Simulation summary

| Formula | Symmetry | Functional | Bulk modulus [GPa] |
|---|---|---|---|
| tetragonal TaNbCN | No. 123 | GGA-PBE | 319 |